Relaxed structures from a DFT study of interstitial B at the 30° Shockley partial in Ge (Fd-3m)

They can include metastable forms and reference structures, such as a clean host or a free molecule. Learned potentials proposed many of the starting structures, and made any amorphous part.

The defect in the dipole's cell (BGe576, charge -1), relaxed in r2SCAN:
577
Lattice="21.4749 -19.7064 0.976 20.3655 19.7064 -0.8394 0 0 16.0607" pbc="T T T"
Ge 12.511 9.426 -0.341
Ge 28.773 10.251 -0.267
Ge 17.224 6.147 -0.163
Ge 26.499 6.957 -0.17
Ge 19.523 9.42 -0.152
Ge 26.473 9.408 -0.188
Ge 14.848 10.248 -0.222
Ge 14.867 12.722 -0.208
Ge 17.281 3.688 -0.09
Ge 24.255 3.682 -0.061
Ge 24.192 6.137 -0.124
Ge 19.546 6.961 -0.131
Ge 21.843 10.236 -0.143
Ge 21.848 12.695 -0.12
Ge 17.211 13.524 -0.134
Ge 24.165 13.514 -0.142
Ge 17.267 15.987 -0.06
Ge 24.202 15.972 -0.08
Ge 21.95 2.859 -0.042
Ge 19.61 16.811 -0.034
Ge 19.751 -0.417 0.093
Ge 15.2 0.405 0.077
Ge 22.052 0.403 0.076
Ge 19.891 -2.872 0.196
Ge 33.536 -0.493 0.185
Ge 12.936 -0.43 0.156
Ge 12.97 -2.901 0.289
Ge 26.906 -2.867 0.274
Ge 29.309 -6.98 0.423
Ge 10.747 -6.303 0.465
Ge 31.633 -6.14 0.526
Ge 10.741 -3.896 0.461
Ge 31.66 -3.671 0.453
Ge 8.41 -7.024 0.59
Ge 6.139 -2.893 0.703
Ge 33.995 -2.847 0.705
Ge 6.202 -0.407 0.875
Ge 3.945 0.428 0.97
Ge 41.28 -0.423 1.109
Ge 38.99 0.416 1.15
Ge 4.231 2.886 1.2
Ge 6.601 3.686 1.28
Ge 6.647 6.153 1.368
Ge 34.573 3.718 1.501
Ge 34.581 6.169 1.539
Ge 8.996 6.94 1.58
Ge 11.346 10.272 1.641
Ge 13.712 6.138 1.746
Ge 29.966 7.001 1.693
Ge 29.946 9.442 1.706
Ge 9.601 -0.652 1.794
Ge 11.437 2.811 1.754
Ge 32.268 2.95 1.821
Ge 13.757 3.672 1.833
Ge 27.674 6.145 1.826
Ge 16.04 6.963 1.826
Ge 16.025 9.428 1.797
Ge 25.314 10.226 1.826
Ge 25.312 12.677 1.845
Ge 18.462 2.862 1.942
Ge 25.43 2.861 1.948
Ge 27.728 3.689 1.895
Ge 20.715 6.137 1.887
Ge 23.029 6.954 1.881
Ge 23.002 9.409 1.861
Ge 18.356 10.241 1.851
Ge 18.368 12.703 1.874
Ge 20.696 13.52 1.896
Ge 25.569 0.404 2.037
Ge 20.775 3.68 1.951
Ge 20.746 15.98 1.964
Ge 23.071 16.806 1.951
Ge 16.29 -0.42 2.137
Ge 23.265 -0.419 2.071
Ge 30.125 -0.393 2.103
B 33.929 0.087 2.064
Ge 11.75 0.384 2.136
Ge 18.59 0.408 2.096
Ge 18.754 -16.816 2.186
Ge 21.079 -15.987 2.169
Ge 21.135 -13.528 2.247
Ge 21.072 -3.691 2.212
Ge 16.423 -2.877 2.228
Ge 23.386 -2.874 2.218
Ge 16.518 -12.699 2.304
Ge 23.461 -12.71 2.262
Ge 16.522 -10.247 2.334
Ge 23.479 -10.248 2.296
Ge 18.833 -9.424 2.293
Ge 25.808 -9.434 2.344
Ge 18.812 -6.968 2.28
Ge 25.799 -6.97 2.326
Ge 14.173 -6.167 2.349
Ge 21.126 -6.149 2.269
Ge 14.13 -3.712 2.293
Ge 28.1 -3.681 2.325
Ge 28.127 -6.149 2.405
Ge 9.581 -3.009 2.434
Ge 30.427 -2.832 2.391
Ge 30.491 -10.28 2.51
Ge 11.898 -9.464 2.462
Ge 11.882 -7.025 2.483
Ge 32.835 -6.949 2.567
Ge 7.254 -6.216 2.615
Ge 35.166 -6.099 2.745
Ge 7.276 -3.778 2.654
Ge 35.188 -3.605 2.779
Ge 7.579 0.375 2.798
Ge 32.166 0.671 2.808
Ge 37.566 -2.86 2.912
Ge 2.832 -0.427 2.972
Ge 0.549 0.417 3.024
Ge 37.744 -0.387 3.105
Ge 35.481 0.525 3.295
Ge 7.802 2.823 3.269
Ge 35.695 2.965 3.514
Ge 10.177 6.081 3.624
Ge 33.433 7.002 3.571
Ge 10.174 3.584 3.686
Ge 31.09 6.3 3.726
Ge 12.512 6.94 3.725
Ge 12.514 9.425 3.675
Ge 28.789 10.238 3.741
Ge 31.103 3.895 3.767
Ge 26.509 6.964 3.837
Ge 26.479 9.416 3.823
Ge 14.845 10.262 3.783
Ge 14.855 12.742 3.788
Ge 14.953 2.854 3.885
Ge 28.879 2.876 3.91
Ge 17.275 3.68 3.926
Ge 24.259 3.68 3.948
Ge 17.219 6.14 3.851
Ge 24.203 6.136 3.886
Ge 19.543 6.956 3.884
Ge 19.524 9.416 3.86
Ge 21.845 10.235 3.869
Ge 21.858 12.694 3.89
Ge 17.2 13.538 3.874
Ge 24.178 13.514 3.868
Ge 17.246 16.004 3.941
Ge 24.225 15.973 3.927
Ge 21.955 2.86 3.969
Ge 19.591 16.814 3.98
Ge 19.799 -0.415 4.093
Ge 26.627 -0.42 4.115
Ge 15.078 0.401 4.124
Ge 22.098 0.405 4.074
Ge 28.891 0.398 4.061
Ge 22.218 -16.817 4.166
Ge 17.643 -15.961 4.234
Ge 24.558 -15.987 4.191
Ge 17.597 -3.696 4.235
Ge 19.9 -2.871 4.208
Ge 12.771 -0.456 4.233
Ge 17.672 -13.509 4.295
Ge 24.618 -13.526 4.273
Ge 19.987 -12.695 4.265
Ge 26.958 -12.715 4.34
Ge 19.994 -10.239 4.298
Ge 22.313 -9.425 4.301
Ge 15.346 -6.974 4.344
Ge 22.292 -6.968 4.288
Ge 17.651 -6.15 4.289
Ge 24.613 -6.156 4.317
Ge 24.563 -3.698 4.251
Ge 12.973 -2.903 4.31
Ge 26.878 -2.87 4.292
Ge 13.069 -10.272 4.436
Ge 26.986 -10.244 4.366
Ge 15.367 -9.424 4.352
Ge 29.334 -6.945 4.441
Ge 29.325 -9.43 4.488
Ge 10.7 -6.173 4.487
Ge 31.671 -6.082 4.537
Ge 10.684 -3.711 4.491
Ge 31.68 -3.584 4.478
Ge 8.406 -7.021 4.603
Ge 6.185 -2.926 4.706
Ge 34.063 -2.801 4.839
Ge 6.405 -0.459 4.819
Ge 4.105 0.407 4.929
Ge 41.186 -0.417 5.132
Ge 38.884 0.421 5.176
Ge 4.257 2.877 5.2
Ge 34.396 -0.369 5.309
Ge 32.221 0.709 5.263
Ge 6.617 3.68 5.274
Ge 6.658 6.15 5.371
Ge 34.575 3.828 5.534
Ge 34.585 6.251 5.578
Ge 9.003 6.94 5.589
Ge 32.271 3.081 5.731
Ge 11.346 10.276 5.652
Ge 11.407 2.792 5.783
Ge 13.703 6.124 5.765
Ge 27.66 6.158 5.848
Ge 16.034 6.957 5.837
Ge 29.946 7.034 5.766
Ge 16.023 9.426 5.801
Ge 29.938 9.466 5.753
Ge 25.314 10.222 5.841
Ge 13.741 3.652 5.853
Ge 27.705 3.703 5.901
Ge 20.719 6.136 5.897
Ge 23.032 6.952 5.891
Ge 23.003 9.407 5.873
Ge 18.356 10.239 5.858
Ge 18.372 12.703 5.874
Ge 25.309 12.672 5.865
Ge 20.702 13.519 5.901
Ge 18.468 2.862 5.953
Ge 25.413 2.867 5.973
Ge 20.779 3.68 5.963
Ge 20.756 15.979 5.963
Ge 23.083 16.808 5.952
Ge 16.329 -0.421 6.102
Ge 23.216 -0.419 6.125
Ge 30.18 -0.368 6.053
Ge 18.619 0.408 6.078
Ge 25.501 0.41 6.112
Ge 18.752 -16.817 6.216
Ge 21.078 -15.986 6.191
Ge 21.067 -3.69 6.232
Ge 16.428 -2.877 6.234
Ge 23.378 -2.873 6.238
Ge 21.13 -13.526 6.264
Ge 16.533 -12.671 6.322
Ge 23.457 -12.703 6.281
Ge 23.48 -10.242 6.312
Ge 18.839 -9.413 6.312
Ge 18.812 -6.96 6.302
Ge 25.803 -6.962 6.34
Ge 21.124 -6.145 6.289
Ge 14.137 -3.714 6.314
Ge 28.097 -3.666 6.339
Ge 11.581 0.356 6.258
Ge 16.528 -10.225 6.353
Ge 11.896 -9.463 6.449
Ge 25.81 -9.427 6.362
Ge 11.886 -7.026 6.445
Ge 14.179 -6.167 6.357
Ge 28.134 -6.136 6.418
Ge 30.427 -2.808 6.417
Ge 30.495 -10.279 6.524
Ge 32.836 -6.942 6.585
Ge 7.248 -6.224 6.636
Ge 9.551 -3.001 6.583
Ge 7.256 -3.788 6.702
Ge 35.181 -6.143 6.78
Ge 35.217 -3.67 6.853
Ge 37.582 -2.876 6.947
Ge 2.892 -0.422 6.911
Ge 7.402 0.412 6.918
Ge 0.602 0.418 6.967
Ge 37.752 -0.406 7.209
Ge 9.536 -0.649 7.255
Ge 35.457 0.459 7.347
Ge 7.768 2.846 7.301
Ge 35.662 2.924 7.496
Ge 10.169 6.085 7.642
Ge 33.421 7.042 7.605
Ge 10.156 3.591 7.706
Ge 31.118 6.219 7.747
Ge 12.507 6.939 7.739
Ge 12.515 9.424 7.686
Ge 31.131 3.775 7.782
Ge 26.471 9.413 7.843
Ge 14.855 10.238 7.799
Ge 28.769 10.26 7.767
Ge 14.88 12.708 7.808
Ge 14.969 2.852 7.897
Ge 28.861 2.904 7.917
Ge 17.283 3.686 7.937
Ge 17.227 6.144 7.86
Ge 24.189 6.14 7.907
Ge 19.549 6.959 7.895
Ge 26.495 6.963 7.86
Ge 19.526 9.418 7.871
Ge 21.847 10.234 7.883
Ge 21.851 12.693 7.904
Ge 17.221 13.519 7.886
Ge 24.168 13.512 7.884
Ge 24.205 15.97 7.944
Ge 29.014 0.45 8.042
Ge 21.944 2.861 7.99
Ge 24.247 3.685 7.971
Ge 17.282 15.981 7.956
Ge 19.625 16.808 7.99
Ge 19.746 -0.415 8.127
Ge 26.726 -0.408 8.107
Ge 15.204 0.404 8.107
Ge 22.043 0.405 8.112
Ge 22.238 -16.818 8.171
Ge 17.619 -15.977 8.248
Ge 24.575 -15.99 8.194
Ge 19.891 -2.87 8.227
Ge 12.939 -0.43 8.186
Ge 17.662 -13.519 8.315
Ge 24.626 -13.528 8.28
Ge 19.981 -12.701 8.283
Ge 26.967 -12.723 8.349
Ge 19.995 -10.242 8.314
Ge 22.314 -9.424 8.318
Ge 22.298 -6.965 8.303
Ge 17.64 -6.145 8.308
Ge 24.62 -6.149 8.332
Ge 17.588 -3.69 8.254
Ge 24.567 -3.689 8.267
Ge 12.972 -2.901 8.319
Ge 26.886 -2.862 8.31
Ge 26.988 -10.251 8.379
Ge 15.361 -9.42 8.373
Ge 15.335 -6.972 8.364
Ge 13.046 -10.225 8.463
Ge 29.325 -9.433 8.502
Ge 29.329 -6.948 8.457
Ge 10.748 -6.303 8.496
Ge 10.742 -3.896 8.492
Ge 31.667 -3.593 8.501
Ge 8.408 -7.017 8.622
Ge 31.664 -6.09 8.556
Ge 6.142 -2.897 8.728
Ge 34.043 -2.826 8.866
Ge 6.208 -0.41 8.892
Ge 3.954 0.428 8.982
Ge 41.321 -0.427 9.112
Ge 39.046 0.416 9.159
Ge 4.236 2.886 9.227
Ge 34.239 -0.369 9.302
Ge 6.604 3.686 9.309
Ge 6.649 6.154 9.397
Ge 34.564 3.786 9.541
Ge 34.581 6.221 9.58
Ge 8.998 6.939 9.608
Ge 11.348 10.268 9.666
Ge 9.6 -0.653 9.822
Ge 11.436 2.809 9.783
Ge 32.261 3.018 9.791
Ge 13.714 6.134 9.774
Ge 29.946 7.038 9.751
Ge 16.033 9.415 9.819
Ge 29.937 9.469 9.754
Ge 13.757 3.669 9.862
Ge 27.71 3.706 9.931
Ge 20.714 6.139 9.918
Ge 27.662 6.16 9.863
Ge 16.044 6.953 9.851
Ge 23.028 6.956 9.914
Ge 23.001 9.411 9.892
Ge 18.361 10.233 9.875
Ge 25.313 10.229 9.859
Ge 18.378 12.693 9.896
Ge 25.311 12.679 9.877
Ge 20.704 13.515 9.922
Ge 18.461 2.865 9.974
Ge 25.418 2.869 9.984
Ge 20.774 3.683 9.985
Ge 20.757 15.973 9.991
Ge 23.08 16.804 9.978
Ge 23.246 -0.416 10.117
Ge 30.094 -0.381 10.099
Ge 18.59 0.41 10.132
Ge 25.54 0.412 10.094
Ge 18.775 -16.817 10.217
Ge 21.094 -15.985 10.196
Ge 21.069 -3.689 10.245
Ge 16.29 -0.418 10.171
Ge 11.749 0.382 10.165
Ge 21.141 -13.526 10.276
Ge 16.526 -12.683 10.34
Ge 23.466 -12.707 10.292
Ge 23.482 -10.245 10.326
Ge 18.837 -9.417 10.325
Ge 18.813 -6.963 10.312
Ge 21.125 -6.145 10.302
Ge 14.13 -3.708 10.326
Ge 16.424 -2.874 10.26
Ge 23.381 -2.871 10.253
Ge 16.525 -10.234 10.367
Ge 25.811 -9.431 10.375
Ge 25.801 -6.967 10.356
Ge 14.173 -6.161 10.382
Ge 28.13 -6.143 10.437
Ge 28.09 -3.676 10.357
Ge 30.411 -2.814 10.438
Ge 32.254 0.655 10.393
Ge 30.494 -10.281 10.539
Ge 11.893 -9.451 10.505
Ge 11.881 -7.014 10.521
Ge 9.581 -3.01 10.465
Ge 32.844 -6.952 10.596
Ge 7.253 -6.215 10.65
Ge 7.275 -3.777 10.687
Ge 35.196 -6.167 10.78
Ge 35.241 -3.701 10.849
Ge 7.574 0.373 10.826
Ge 37.611 -2.897 10.945
Ge 2.86 -0.429 10.986
Ge 0.589 0.417 11.032
Ge 37.919 -0.437 11.142
Ge 35.673 0.417 11.137
Ge 7.801 2.821 11.299
Ge 35.709 2.885 11.471
Ge 33.433 7.007 11.617
Ge 10.172 3.58 11.715
Ge 10.176 6.076 11.653
Ge 12.515 9.416 11.702
Ge 31.112 3.875 11.779
Ge 31.096 6.284 11.754
Ge 12.511 6.933 11.752
Ge 14.855 10.226 11.811
Ge 28.785 10.244 11.791
Ge 14.878 12.69 11.82
Ge 14.952 2.855 11.917
Ge 28.88 2.884 11.929
Ge 17.218 6.142 11.884
Ge 24.199 6.14 11.923
Ge 19.541 6.958 11.916
Ge 26.505 6.97 11.877
Ge 19.523 9.418 11.893
Ge 26.476 9.421 11.86
Ge 21.844 10.236 11.902
Ge 21.856 12.695 11.924
Ge 17.216 13.509 11.903
Ge 24.176 13.515 11.902
Ge 21.954 2.863 12.005
Ge 17.274 3.681 11.959
Ge 24.257 3.684 11.988
Ge 17.272 15.968 11.977
Ge 24.224 15.974 11.961
Ge 19.61 16.805 12.009
Ge 19.796 -0.413 12.132
Ge 26.665 -0.411 12.14
Ge 22.094 0.408 12.12
Ge 28.94 0.415 12.101
Ge 22.228 -16.817 12.193
Ge 24.564 -15.986 12.22
Ge 19.899 -2.869 12.242
Ge 15.075 0.403 12.156
Ge 17.643 -15.982 12.251
Ge 17.674 -13.525 12.324
Ge 24.622 -13.525 12.303
Ge 19.988 -12.701 12.294
Ge 19.994 -10.243 12.327
Ge 22.314 -9.426 12.331
Ge 22.294 -6.967 12.318
Ge 24.615 -6.154 12.347
Ge 17.651 -6.149 12.322
Ge 17.596 -3.695 12.267
Ge 24.565 -3.694 12.282
Ge 12.971 -2.902 12.342
Ge 26.88 -2.863 12.327
Ge 12.768 -0.454 12.265
Ge 26.961 -12.714 12.37
Ge 26.988 -10.244 12.396
Ge 15.367 -9.422 12.386
Ge 15.345 -6.972 12.376
Ge 13.068 -10.267 12.475
Ge 29.328 -9.431 12.517
Ge 29.34 -6.946 12.469
Ge 10.697 -6.168 12.524
Ge 10.682 -3.706 12.525
Ge 31.704 -3.59 12.501
Ge 8.403 -7.016 12.645
Ge 31.68 -6.088 12.563
Ge 6.183 -2.924 12.739
Ge 34.104 -2.835 12.846
Ge 6.401 -0.458 12.854
Ge 4.099 0.406 12.966
Ge 32.395 0.604 12.963
Ge 34.591 -0.403 13.116
Ge 41.273 -0.429 13.149
Ge 39.005 0.408 13.202
Ge 4.254 2.875 13.233
Ge 6.615 3.676 13.305
Ge 6.656 6.146 13.402
Ge 34.607 3.744 13.533
Ge 34.598 6.187 13.59
Ge 9.002 6.935 13.618
Ge 32.314 2.953 13.672
Ge 11.344 10.265 13.678
Ge 11.405 2.793 13.815
Ge 13.701 6.125 13.797
Ge 29.963 7.001 13.805
Ge 16.023 9.422 13.844
Ge 29.946 9.443 13.788
Ge 13.739 3.653 13.885
Ge 27.719 3.698 13.932
Ge 20.716 6.139 13.932
Ge 27.666 6.152 13.88
Ge 16.033 6.955 13.874
Ge 23.028 6.955 13.926
Ge 23 9.409 13.907
Ge 18.355 10.236 13.896
Ge 25.311 10.225 13.877
Ge 18.372 12.699 13.918
Ge 25.305 12.674 13.9
Ge 20.701 13.518 13.938
Ge 30.35 -0.377 14.009
Ge 18.466 2.864 13.987
Ge 25.426 2.863 14.004
Ge 20.777 3.682 13.998
Ge 20.755 15.978 14.004
Ge 23.082 16.809 13.988
Ge 16.325 -0.421 14.135
Ge 18.614 0.409 14.113
Ge 25.54 0.407 14.146
Ge 18.76 -16.825 14.241
Ge 21.081 -15.987 14.217
Ge 23.243 -0.418 14.158
Ge 21.134 -13.528 14.294
Ge 16.531 -12.689 14.348
Ge 23.459 -12.704 14.311
Ge 23.481 -10.242 14.342
Ge 18.837 -9.42 14.341
Ge 18.812 -6.966 14.332
Ge 21.125 -6.147 14.319
Ge 14.135 -3.715 14.346
Ge 21.07 -3.69 14.262
Ge 16.427 -2.877 14.266
Ge 23.383 -2.873 14.27
Ge 11.576 0.357 14.289
Ge 16.526 -10.239 14.38
Ge 25.811 -9.428 14.391
Ge 25.807 -6.962 14.368
Ge 14.178 -6.168 14.389
Ge 28.139 -6.138 14.445
Ge 28.117 -3.664 14.36
Ge 30.456 -2.823 14.444
Ge 11.896 -9.466 14.485
Ge 11.885 -7.028 14.479
Ge 30.492 -10.287 14.553
Ge 32.833 -6.959 14.615
Ge 9.548 -2.998 14.616
Ge 7.244 -6.219 14.673
Ge 7.252 -3.783 14.737
Ge 35.191 -6.19 14.789
Ge 35.23 -3.74 14.852
Ge 37.594 -2.912 14.965
Ge 2.891 -0.422 14.96
Ge 0.6 0.412 15.026
Ge 7.394 0.413 14.955
Ge 37.861 -0.452 15.18
Ge 35.589 0.331 15.226
Ge 9.531 -0.646 15.29
Ge 7.765 2.847 15.334
Ge 35.674 2.809 15.498
Ge 33.438 7 15.619
Ge 10.155 3.591 15.738
Ge 10.167 6.085 15.674
Ge 31.189 3.65 15.787
Ge 31.156 6.127 15.761
Ge 12.505 6.942 15.772
Ge 14.966 2.854 15.929
Ge 28.886 2.882 15.938
Ge 29.139 0.439 16.036
Ge 26.813 -0.411 16.12
Ge 22.228 -16.822 16.205
Ge 24.567 -15.995 16.226
Ge 17.6 -15.998 16.269
Ge 17.66 -13.537 16.34
Ge 24.62 -13.535 16.311
Ge 19.977 -12.709 16.311
Ge 19.994 -10.249 16.343
Ge 22.314 -9.426 16.347
Ge 22.301 -6.966 16.332
Ge 17.639 -6.15 16.337
Ge 17.588 -3.694 16.283
Ge 24.579 -3.687 16.294
Ge 26.959 -12.733 16.38
Ge 26.978 -10.265 16.409
Ge 15.36 -9.432 16.399
Ge 15.334 -6.981 16.393
Ge 24.625 -6.149 16.36
Ge 13.052 -10.256 16.485
Ge 29.311 -9.455 16.531
